Simulation summary

compound & space group & method & result \\
\hline
RbThReN$_4$ & No. 11 & r2SCAN meta-GGA & mean Bader charge (Rb) 0.85 e; mean Bader charge (Th) 2.54 e; mean Bader charge (Re) 2.19 e; mean Bader charge (N) -1.39 e \\
LaAg2Al & Pnma & r2SCAN meta-GGA & mean Bader charge (La) 1.44 e; mean Bader charge (Ag) -1.01 e; mean Bader charge (Al) 0.58 e \\
Sr8AuP5 & I-4 & r2SCAN+rVV10 & mean Bader charge (Sr) 1.39 e; mean Bader charge (Au) -1.07 e; mean Bader charge (P) -2.01 e \\
Mn2NiRh5 & Pbam & r2SCAN meta-GGA & mean Bader charge (Mn) 0.89 e; mean Bader charge (Ni) 0.01 e; mean Bader charge (Rh) -0.36 e \\